Within r²SCAN, GaAlInB2N5 (Cm, No. 8) (-2.4% biaxial strain in (001), no Poisson relaxation) is found to have a mean nearest-neighbor separation of 1.686 angstrom, a shortest Al nearest-neighbour distance of 1.845 angstrom and a longest Al–X distance (X = first-shell neighbor) of 1.879 angstrom. Within HSE06+D3, PtS2Cl2 (C2/m, No. 12) (+2.4% strain along [010], no Poisson relaxation) is found to have a mean nearest-neighbor separation of 2.213 angstrom, a shortest S nearest-neighbour distance of 2.068 angstrom and a longest S–X distance (X = first-shell neighbor) of 2.068 angstrom. Within r²SCAN, silicon carbide (SiC) (P42/mnm, No. 136) (-3% strain along [100], no Poisson relaxation) is found to have a mean nearest-neighbor separation of 1.845 angstrom, a shortest C nearest-neighbour distance of 1.845 angstrom and a longest C–X distance (X = first-shell neighbor) of 1.890 angstrom. Within r²SCAN, Ti3IrGa5 (P-62m, No. 189) (at the lattice parameters of Zr3IrGa5) is found to have a mean nearest-neighbor separation of 2.583 angstrom and a mean distance between the titanium site and the 15 closest atoms of 3.123 angstrom. ordered Cs0.5Rb1.5Se (P-4m2, No. 115) (at the lattice parameters of CsRb3S2) was studied in HSE, where its mean nearest-neighbor separation equals 3.404 angstrom and its mean distance between the selenium site and the 8 closest atoms equals 3.416 angstrom. PbGe3 (R3m, No. 160) (at the lattice parameters of SnGe3) was studied in r²SCAN, where its mean nearest-neighbor separation equals 2.510 angstrom and its mean distance between the lead site and the 4 closest atoms equals 2.634 angstrom. Within r2SCAN+rVV10, GeBi2Te4 (R-3m, No. 166) (+1.5% strain along [1-100], no Poisson relaxation) is found to have a mean nearest-neighbor separation of 3.032 angstrom, a shortest Te nearest-neighbour distance of 3.005 angstrom and a longest Te–X distance (X = first-shell neighbor) of 3.274 angstrom. Cu2MnSiSe4 (I-42m) (on the lattice of Cu2CdSiSe4) was studied in HSE, where its mean nearest-neighbor separation equals 2.382 angstrom and its mean distance between the manganese site and the 4 closest atoms equals 2.610 angstrom. HfNb2Mo (P4/mmm, No. 123) (sheared by +4.5% between the [001] and [100] axes) was studied in r²SCAN, where its mean nearest-neighbor separation equals 2.771 angstrom, its shortest Nb nearest-neighbour distance equals 2.704 angstrom and its longest Nb–X distance (X = first-shell neighbor) equals 3.247 angstrom. Within r²SCAN, tausonite (strontium titanate) (sheared by +1.12% between the [110] and [001] axes) is found to have a mean nearest-neighbor separation of 2.113 angstrom, a shortest Ti nearest-neighbour distance of 1.954 angstrom and a longest Ti–X distance (X = first-shell neighbor) of 1.954 angstrom. Within HSE, Mg4HgZnTe6 (P3m1) (on the lattice of Cd4HgZnTe6) is found to have a mean nearest-neighbor separation of 2.797 angstrom and a mean distance between the magnesium site and the 4 closest atoms of 2.821 angstrom. AgCu2SbSe4 (I-42m, No. 121) (at the lattice parameters of AgCu2PSe4) was studied in r²SCAN, where its mean nearest-neighbor separation equals 2.380 angstrom and its mean distance between the antimony site and the 4 closest atoms equals 2.505 angstrom. K2NaLiZn2O4 (Cm, No. 8) (at the lattice parameters of Rb2NaLiZn2O4) was studied in r²SCAN, where its mean nearest-neighbor separation equals 2.146 angstrom and its avg. 1NN shell distance (K site) equals 3.112 angstrom. Within r²SCAN, Hf2TiGeO8 (Cmmm, No. 65) (at the lattice parameters of Hf2SnGeO8) is found to have a mean nearest-neighbor separation of 1.974 angstrom and a mean distance between the titanium site and the 6 closest atoms of 2.011 angstrom. Al2STe2 (Imm2, No. 44) (at the lattice parameters of Ga2STe2) was studied in r²SCAN, where its mean nearest-neighbor separation equals 2.376 angstrom and its avg. 1NN shell distance (Al site) equals 2.197 angstrom. Ca2BiSbO6 (R-3, No. 148) (at the lattice parameters of Ba2BiSbO6) was studied in HSE, where its mean nearest-neighbor separation equals 2.163 angstrom and its mean distance between the calcium site and the 3 closest atoms equals 2.444 angstrom. Within r²SCAN, TiTaInC (P-6m2) (on the lattice of TiVInC) is found to have a mean nearest-neighbor separation of 2.305 angstrom and a mean distance between the tantalum site and the 3 closest atoms of 2.164 angstrom. ordered Ga0.25Al0.75N (C2/m, No. 12) (-3% biaxial strain in (001), no Poisson relaxation) was studied in r²SCAN, where its mean nearest-neighbor separation equals 1.976 angstrom, its shortest N nearest-neighbour distance equals 1.961 angstrom and its longest N–X distance (X = first-shell neighbor) equals 2.061 angstrom. Within r²SCAN, magnesium germanium nitride (MgGeN2) (P3m1, No. 156) (-3% strain along [0001], no Poisson relaxation) is found to have a mean nearest-neighbor separation of 1.860 angstrom, a shortest N nearest-neighbour distance of 1.747 angstrom and a longest N–X distance (X = first-shell neighbor) of 2.085 angstrom. delafossite AgInO2 (R-3m) (+1.6% biaxial strain in the (11-20) plane, other dimensions held) was studied in GGA-PBEsol, where its mean nearest-neighbor separation equals 2.120 angstrom, its shortest Ag nearest-neighbour distance equals 2.094 angstrom and its longest Ag–X distance (X = first-shell neighbor) equals 2.094 angstrom. PtPdAgGa (P4mm) (on the lattice of PtPdAgAl) was studied in r²SCAN, where its mean nearest-neighbor separation equals 2.657 angstrom and its mean distance between the gallium site and the 12 closest atoms equals 2.689 angstrom. Ba2CuO2F2 (I4/mmm, No. 139) (sheared by +3.6% between the [110] and [001] axes) was studied in r²SCAN, where its mean nearest-neighbor separation equals 2.382 angstrom, its shortest F nearest-neighbour distance equals 2.709 angstrom and its longest F–X distance (X = first-shell neighbor) equals 2.927 angstrom. Within r²SCAN, Zr5Ir (Cmmm, No. 65) (at the lattice parameters of Nb5Ir) is found to have a mean nearest-neighbor separation of 2.771 angstrom and a mean distance between the zirconium site and the 8 closest atoms of 2.825 angstrom. RbNa2SbSeS3 (Cm, No. 8) (at the lattice parameters of CsNa2SbSeS3) was studied in r²SCAN, where its mean nearest-neighbor separation equals 2.633 angstrom and its mean distance between the rubidium site and the 18 closest atoms equals 4.040 angstrom.